Computed values

crystal & space group & system & theory & remark & result \\
\hline
Ca8NNb8O24 & No. 6 & without spin polarization & r2SCAN meta-GGA & - & volume per atom 12 A^3/atom \\
Ge2O6V & No. 136 & - & r²SCAN+U & - & E_form -2.1 eV atom⁻¹ \\
L10 NiPt & P4/mmm & - & r2SCAN meta-GGA & - & net transport spin polarization along the majority-spin direction 13 %; smallest unscreened plasma frequency for any polarisation direction 6.72 eV; largest principal value of the plasma frequency tensor 7.36 eV; ρλ 5.8 10⁻¹⁶ Ω m²; best-axis ρλ product 5.5 10⁻¹⁶ Ω m²; resistivity–mean free path product along the least favorable axis 6.3 10⁻¹⁶ Ω m² \\
ZrFe3 & P63/mmc & - & r²SCAN+rVV10 & - & highest magnetic moment on any atom 2.66 μB; μ_0M 1.24 T; absolute spin polarisation at the Fermi level 3 %; energy change from FM to the most stable non-FM ordering 188 meV per magnetic atom \\
NdScSn & I4/mmm & - & r2SCAN meta-GGA & 4f moments left out & highest magnetic moment on any atom 0.29 μB; μ_0M 0.14 T; absolute spin polarisation at the Fermi level 69 %; energy change from FM to the most stable non-FM ordering 21 meV per magnetic atom \\
CaNi2Zn3 & No. 191 & - & r²SCAN+rVV10 & - & incompressibility 103 GPa \\
beta-B3Si & - & aluminum replacing silicon (Al_Si) & r²SCAN, against HSE06's band edges & - & deepest defect level measured from the nearest band edge 1.02 eV; acceptor transition level of the dopant relative to the valence-band maximum 1.16 eV \\
Ba7Zn8Hf(CO3)8F16 & P1 & - & r2SCAN meta-GGA & - & shear modulus of elasticity 24 GPa; tensile modulus 62 GPa \\